trigonal Zn6SeS2Te3 (P31m) (+0.8% biaxial strain in the (0001) plane) was studied in PET-OMat-S (machine-learned potential) (remark: without LO-TO splitting), where its highest zone-center phonon frequency equals 276 cm-1.

rock-salt PbSe (Fm-3m) (+2% biaxial strain in the (001) plane, other dimensions held) was studied in revTPSS (remark: without LO-TO splitting), where its highest zone-center phonon frequency equals 56 cm-1. In the lab, unstrained PbSe (NaCl type, Fm-3m) shows a zone-centre TO phonon of 44 cm⁻¹ (77 K).